tetragonal PrTeCl (space group P4/nmm) by r2SCAN => energy of formation -2.29 eV per atom
tetragonal Ti3MoRu3Co (space group P4mm) by HSE06 (remark: doubtful: it includes the strain energy of another functional's geometry) => energy of formation -0.66 eV per atom
rhombohedral SbAl2B2As5 (space group R3m) by PET-OMat-S (machine-learned potential) => energy of formation 0.12 eV per atom
tetragonal Ti4WMn5 (space group P4/mmm) by PET-OMat-S (machine-learned potential) => energy of formation -0.27 eV per atom
orthorhombic MnPbSb2O8 (space group Cmmm) by r2SCAN => energy of formation -1.49 eV per atom
orthorhombic Cu2PbTe3 (space group Imm2) by r2SCAN => energy of formation -0.14 eV per atom
rhombohedral HfWCSi (space group R3m) by PBEsol => energy of formation -0.37 eV per atom
tetragonal Y2Mn3FeSi4 (space group P-4m2) by SevenNet-l3i5 (machine-learned potential) => energy of formation -0.67 eV per atom
tetragonal Ti2SiPTe2 (space group P-4m2) by HSE06 (remark: doubtful: it includes the strain energy of another functional's geometry) => energy of formation -0.81 eV per atom
rhombohedral Hf2Ti2Cr3N7 (space group R3m) by PBEsol => energy of formation -1.35 eV per atom
monoclinic MnPdO4 (space group C2/m) by HSE06+D3(BJ) (remark: doubtful: it includes the strain energy of another functional's geometry) => energy of formation -0.89 eV per atom
orthorhombic BaCu3InS4 (space group Ama2) by PBEsol => energy of formation -0.78 eV per atom
Nb5W4Mo (space group P4/mmm) by PBEsol => energy of formation -0.06 eV per atom
triclinic C7H7IN2O (space group P-1) by r2SCAN+D3(BJ) => energy of formation -0.23 eV per atom
cubic Cs3ReH6 (space group Fm-3m) by r2SCAN => energy of formation -0.11 eV per atom
Ti2TaFe (space group P4/mmm) by LAK (remark: doubtful: it includes the strain energy of another functional's geometry) => energy of formation 0.06 eV per atom